Calculated properties

Within DFT (r2SCAN), AgAuZn4 [C2/m] is found to have a real permittivity ε′ at 633 nm of -22 and an imaginary part of the dielectric function at 633 nm of 22.

U3Si [I4/mcm] was studied in DFT (r2SCAN), where its average Bader charge of U equals 0.34 e and its average Bader charge of Si equals -1.02 e.

Zn<sub>2</sub>HgK<sub>2</sub>Se<sub>4</sub> [C2/m] was studied in r²SCAN+rVV10, where its zz component of the K electric-field-gradient tensor in its principal axis system equals 0.53 ×10²¹ V/m², its K-site field-gradient asymmetry parameter equals 0.64, its magnitude of the K quadrupole coupling constant equals 0.767 MHz, its highest nuclear quadrupole resonance frequency of potassium equals 0.409 MHz, its zz component of the Zn electric-field-gradient tensor in its principal axis system equals -2.86 ×10²¹ V/m² and its Zn-site field-gradient asymmetry parameter equals 0.87.

InBa<sub>2</sub>AsTe<sub>5</sub> [Cmc2<sub>1</sub>] was studied in r²SCAN+rVV10, where its calculated direct band gap equals 1.24 eV and its calculated band gap in the presence of spin-orbit coupling equals 0.93 eV.

K3TmSb2O6 [P-3m1] was studied in DFT (r2SCAN), where its magnitude of the O quadrupole coupling constant equals 4.73 MHz and its highest nuclear quadrupole resonance frequency of oxygen equals 1.41 MHz.

Within DFT (r2SCAN), BaRh2Sn [Pmmn] is found to have an occupation n_5p per Ba atom of 6.0, a band center ε_5p − E<sub>F</sub> of occupied Ba states of -13.28 eV, an occupation n_4d per Rh atom of 8.6, a band center ε_4d − E<sub>F</sub> of occupied Rh states of -1.76 eV, an occupation n_5s per Sn atom of 1.4 and a band center ε_5s − E<sub>F</sub> of occupied Sn states of -7.80 eV.

Within DFT (r2SCAN), Ga<sub>2</sub>Au<sub>4</sub>Mg<sub>2</sub>Sr<sub>3</sub> [P-3m1] is found to have a calculated band gap E<sub>g</sub> of 0.0 eV.

NaTl2Al3F12 [R-3m] was studied in r²SCAN shifted to the HSE06 gap, where its RI at 589 nm (polarization ⊥ c) equals 1.56 and its refractive index n in the crystallographic c direction at λ = 589 nm equals 1.55.